RPBE on rescaled r2SCAN geometries gives an unsupported (100) film with a thickness of 0.84 nm, made of cubic ScAl [#221] (5-atomic-layer slab with two Al-terminated surfaces) (remark: this method missed its lab check on elements' work functions) a work function of 3.76 eV.
DFT-LDA gives Zn/W co-substituted rutile TiO₂ (1 Zn and 1 W per 16 f.u., each replacing one Ti) (lowest-energy supercell configuration found, free of stress, orthorhombic Fmm2, undistorted rutile cell axes a ≤ b, single domain at 0 K, clamped cell) (remark: the same calculation in r2SCAN+rVV10 missed its lab check; undoped rutile TiO2 comes out much too soft) a large-signal permittivity along b over ±1 MV/cm of 161, a b-axis polarization induced by an electric field of 1 MV/cm of 14.18 μC/cm² and a stored energy density at 1 MV/cm along the b axis of 6.49 J/cm³.